Computed values

Compound & Case & Method & Remark & C_Q(¹¹⁵In) [MHz] & Quadrupole asymmetry parameter η \\
\hline
low-density amorphous structure of InGaZnO4 at 5.53 grams per cubic centimetre & In atom (with a share of the trapped electrons; neighbours O at 2.11 and 2.26 Å; nearest metal Ga at 2.91 Å; 2.31 Å from the defect) at an O vacancy holding one H (charge -1; as H on metal; the missing O was bonded to 1 In, 1 Ga and 2 Zn; nearest metals Zn at 1.9 Å, Ga at 1.9 Å, In at 2.3 Å, Zn at 2.4 Å and Ga at 3.5 Å) & HSE06 on r2SCAN geometries & such values missed their lab check, which had only other elements; a learned potential made the glass; it may ionize in a larger cell; metals trap two of the electrons, and in HSE06 such forms are almost never as stable as charge +1; the sign means little, as η is near 1 & -433 & 0.91 \\